DFT results

1. tetragonal BiAg2GeTe4 (I-42m, no. 121): r²SCAN+rVV10 wavelength (dip in reflectance) 500 nm, reflectance (dip in reflectance) 31 %
2. tetragonal Al4Cu (I4/m, no. 87): r2SCAN wavelength (dip in reflectance) 570 nm, reflectance (dip in reflectance) 73 %
3. trigonal Eu2PbS3 (P-3m1, no. 164): r²SCAN+rVV10 wavelength (dip in reflectance) 510 nm, reflectance (dip in reflectance) 18 %
4. tetragonal InAg12Mg3 (P4/mmm, no. 123): r2SCAN wavelength (dip in reflectance) 460 nm, reflectance (dip in reflectance) 58 %
5. Ca5Pt2Sn5 (C2/m): r2SCAN wavelength (dip in reflectance) 620 nm, reflectance (dip in reflectance) 38 %
6. tetragonal Al4Ga4Mg5 (I4/m, no. 87): r2SCAN wavelength (dip in reflectance) 630 nm, reflectance (dip in reflectance) 69 %
7. cubic BiBa3O (Pm-3m, no. 221): r²SCAN+rVV10 wavelength (dip in reflectance) 730 nm, reflectance (dip in reflectance) 4 %
8. tetragonal Rh4RuHf5 (P4/mmm, no. 123): r2SCAN wavelength (dip in reflectance) 470 nm, reflectance (dip in reflectance) 33 %
9. Ba2SrPd2 (P4/mbm): r2SCAN wavelength (dip in reflectance) 390 nm, reflectance (dip in reflectance) 39 %
10. monoclinic Ti6C5F (C2/m, no. 12): r2SCAN wavelength (dip in reflectance) 540 nm, reflectance (dip in reflectance) 37 %
11. Sc3AlN2 (P63/mmc): r2SCAN wavelength (dip in reflectance) 700 nm, reflectance (dip in reflectance) 43 %
12. tetragonal CaSi3 (I4/mmm, no. 139): r2SCAN wavelength (dip in reflectance) 480 nm, reflectance (dip in reflectance) 52 %
13. orthorhombic Rh3W (Pmmn, no. 59): r2SCAN wavelength (dip in reflectance) 720 nm, reflectance (dip in reflectance) 60 %
14. SmIr2B2 (Fddd): r2SCAN wavelength (dip in reflectance) 680 nm, reflectance (dip in reflectance) 35 %
15. Zr5Ti4Ir4 (I4/m): r2SCAN wavelength (dip in reflectance) 440 nm, reflectance (dip in reflectance) 44 %
16. monoclinic Y4GeSb2Se (P2/m, no. 10): r²SCAN+rVV10 wavelength (dip in reflectance) 440 nm, reflectance (dip in reflectance) 34 %